Computed values

r2SCAN molecular dynamics predicts that the recoil ejection of H from the surface of hydrogen-terminated silicon (111) surface (one H per topmost atom) after uptake of 1.7 HCl per square nanometer (H knocked outward at 0° to the surface normal, no atom higher, 1 H-Si bond to the substrate, 1.15 nm² supercell at 0 K) (remark: this method missed its lab check on differences between elements' cohesive energies) has a minimum recoil kinetic energy needed to escape the surface of 4.02 eV and a recoil-threshold to frozen-atom-removal energy ratio of 1.10.